First-principles data

r2SCAN gives Fe4 Rh1 Zr1 (space group F-43m) a fractional change in magnetic moment per fractional change in volume of 0.71 and a hydrostatic bulk modulus of 176 GPa. r2SCAN predicts that Mg2 O18 Ru7 (space group P-1) has a fractional change in magnetic moment per fractional change in volume of 0.50 and a hydrostatic bulk modulus of 119 GPa. r2SCAN predicts that Fe3 Ge2 Zr1 (space group P6$_3$/mmc) has a fractional change in magnetic moment per fractional change in volume of 1.10 and a hydrostatic bulk modulus of 130 GPa. r2SCAN+U predicts that 4H-BaCrO3 (space group P63/mmc) has a fractional change in magnetic moment per fractional change in volume of 0.82 and a hydrostatic bulk modulus of 134 GPa. r2SCAN gives B1 Co4 La1 (space group P6/mmm) a fractional change in magnetic moment per fractional change in volume of 2.45 and a hydrostatic bulk modulus of 127 GPa. r2SCAN gives Ca5 Mo1 N5 (space group Pbcm) a fractional change in magnetic moment per fractional change in volume of 0.03 and a hydrostatic bulk modulus of 91.1 GPa. r2SCAN predicts that Co3 Fe1 (space group P4/nmm) has a fractional change in magnetic moment per fractional change in volume of 0.41 and a hydrostatic bulk modulus of 202 GPa. r2SCAN gives Ag2 Co1 La8 (space group C2/m) a fractional change in magnetic moment per fractional change in volume of 2.42 and a hydrostatic bulk modulus of 28.7 GPa.